Crystal	Space group	System	Functional	Remark	Result	observed
CoPtAuAgSn<sub>4</sub>	Cm	-	DFT (PBEsol)	-	density 10.67 g/cm³; mean distance to the nearest neighbour 2.627 Å; lattice constant a 12.93 Å; lattice constant b 4.146 Å; lattice constant c 7.206 Å; β of the conventional cell 123.6 °	-
LiCuVF<sub>6</sub>	P312	-	r2SCAN meta-GGA	doubtful	density 4.147 g/cm³; mean distance to the nearest neighbour 1.942 Å; lattice constant a 4.942 Å; lattice constant c 4.457 Å; mean distance from the Cu site to its 6 nearest neighbours 2.055 Å	-
ZrNb<sub>3</sub>Se<sub>8</sub>	R-3m	-	r2SCAN+rVV10	-	density 5.891 g/cm³; mean distance to the nearest neighbour 2.617 Å; lattice constant a 7.121 Å; lattice constant c 19.29 Å; mean distance from the Nb site to its 6 nearest neighbours 2.613 Å	-
W<sub>3</sub>MoN<sub>4</sub>	Fdd2	-	r2SCAN meta-GGA	-	density 14.29 g/cm³; mean distance to the nearest neighbour 2.175 Å; lattice constant a 5.727 Å; lattice constant b 11.51 Å; lattice constant c 9.921 Å	-
MoIrSi	P-62m	-	r2SCAN meta-GGA	-	density 12.31 g/cm³; mean distance to the nearest neighbour 2.421 Å; lattice constant a 6.197 Å; lattice constant c 3.846 Å; mean distance from the Mo site to its 15 nearest neighbours 2.910 Å	-
LaAuO<sub>3</sub>	Ama2	-	DFT (PBEsol)	-	density 8.611 g/cm³; mean distance to the nearest neighbour 2.073 Å; lattice constant a 5.670 Å; lattice constant b 13.05 Å; lattice constant c 4.003 Å; mean distance from the Au site to its 4 nearest neighbours 1.993 Å	-
Sn3SeSTe	C2/c	-	r2SCAN meta-GGA	-	density 5.872 g/cm³; mean distance to the nearest neighbour 2.975 Å; lattice constant a 7.454 Å; lattice constant b 12.86 Å; lattice constant c 7.464 Å; β of the conventional cell 109.9 °	-
K<sub>2</sub>Pt<sub>4</sub>SeS<sub>5</sub>	Cm	-	HSE06 hybrid DFT	-	density 6.372 g/cm³; mean distance to the nearest neighbour 2.508 Å; lattice constant a 12.41 Å; lattice constant b 7.080 Å; lattice constant c 7.825 Å; β of the conventional cell 123.7 °	-
Mn<sub>4</sub>PdAl<sub>5</sub>	P4/mmm	-	DFT (PBEsol)	-	density 5.910 g/cm³; mean distance to the nearest neighbour 2.575 Å; lattice constant a 2.774 Å; lattice constant c 16.84 Å; mean distance from the Mn site to its first shell of neighbours 2.674 Å	-
Y<sub>2</sub>Mg<sub>3</sub>Si<sub>2</sub>	C2/m	-	r2SCAN meta-GGA	-	density 3.298 g/cm³; mean distance to the nearest neighbour 2.715 Å; lattice constant a 10.52 Å; lattice constant b 4.235 Å; lattice constant c 7.008 Å; β of the conventional cell 98.01 °	-
Ir3SiO8	Immm	-	r2SCAN meta-GGA	-	density 10.19 g/cm³; mean distance to the nearest neighbour 1.856 Å; lattice constant a 6.069 Å; lattice constant b 6.258 Å; lattice constant c 6.287 Å; mean distance from the Si site to its 6 nearest neighbours 1.814 Å	-
CmPd<sub>3</sub>	Pm-3m	[110] axis strained uniaxially by -1.5%	DFT (PBEsol)	-	density 13.83 g/cm³; mean distance to the nearest neighbour 2.848 Å; shortest distance from Pd to its first shell of neighbours 2.848 Å; longest distance from Pd to its first shell of neighbours 2.896 Å; mean transverse strain 0.478 %	-
GeMg<sub>4</sub>O<sub>5</sub>	I4/mmm	-	r2SCAN meta-GGA	-	density 4.057 g/cm³; mean distance to the nearest neighbour 2.084 Å; lattice constant a 3.064 Å; lattice constant c 21.79 Å; mean distance from the Ge site to its 6 nearest neighbours 2.234 Å	-
TeO<sub>2</sub>	Aea2	-	r2SCAN+D3(BJ)	-	density 6.285 g/cm³; lattice constant a 6.024 Å	TeO2 (paratellurite, P41212): density 5.99 g/cm³ (298 K)
Ta<sub>4</sub>Al<sub>23</sub>	P6<sub>3</sub>/mmc	-	r2SCAN meta-GGA	-	density 4.829 g/cm³; mean distance to the nearest neighbour 2.713 Å; lattice constant a 7.861 Å; lattice constant c 17.28 Å; mean distance from the Ta site to its 12 nearest neighbours 2.771 Å	-
La<sub>18</sub>Ir<sub>3</sub>CoNi<sub>2</sub>	P-1	pressure: 6 GPa	r2SCAN meta-GGA	-	density 8.181 g/cm³; mean distance to the nearest neighbour 2.705 Å; shortest distance from Ni to its first shell of neighbours 2.698 Å; longest distance from Ni to its first shell of neighbours 2.956 Å; change in volume -20.42 %	-
Na2AlBSe4	I-4	-	HSE06 hybrid DFT	-	density 3.610 g/cm³; mean distance to the nearest neighbour 2.322 Å; lattice constant a 6.444 Å; lattice constant c 8.852 Å; mean distance from the Na site to its 4 nearest neighbours 2.913 Å	-
MnAl	Pm-3m	+2.4% biaxial strain in the (001) plane	DFT (PBEsol)	-	density 5.442 g/cm³; mean distance to the nearest neighbour 2.534 Å; shortest distance from Al to its first shell of neighbours 2.534 Å; longest distance from Al to its first shell of neighbours 2.534 Å; strain normal to the (001) plane -3.709 %	unstrained MnAl (τ (L1_0), P4/mmm): density 5.2 g/cm³
As<sub>3</sub>SbSTe<sub>5</sub>	R3m	-	r2SCAN+D3(BJ)	-	density 6.174 g/cm³; mean distance to the nearest neighbour 2.837 Å; lattice constant a 4.045 Å; lattice constant c 57.89 Å	-
PdAgZnTl	F-43m	-	r2SCAN meta-GGA	-	density 11.52 g/cm³; mean distance to the nearest neighbour 2.830 Å; lattice constant a 6.535 Å; mean distance from the Tl site to its 8 nearest neighbours 2.830 Å	-
Cu<sub>6</sub>PbWSe<sub>8</sub>	F-43m	-	r2SCAN meta-GGA	-	density 6.338 g/cm³; mean distance to the nearest neighbour 2.427 Å; lattice constant a 11.37 Å; mean distance from the Pb site to its 4 nearest neighbours 2.671 Å	-
Mg2TiAu2Ga2	R-3m	-	r2SCAN meta-GGA	-	density 8.352 g/cm³; mean distance to the nearest neighbour 2.665 Å; lattice constant a 4.344 Å; lattice constant c 22.98 Å; mean distance from the Ti site to its 14 nearest neighbours 2.951 Å	-
Bi<sub>2</sub>ScS<sub>4</sub>Cl	C2/m	-	r2SCAN meta-GGA	-	density 5.471 g/cm³; mean distance to the nearest neighbour 2.677 Å; lattice constant a 12.48 Å; lattice constant b 3.859 Å; lattice constant c 8.861 Å; β of the conventional cell 117.0 °	-
Mg<sub>2</sub>ZnHgTe<sub>4</sub>	Amm2	-	HSE06 hybrid DFT	-	density 5.212 g/cm³; mean distance to the nearest neighbour 2.735 Å; lattice constant a 9.082 Å; lattice constant b 9.024 Å; lattice constant c 12.83 Å	-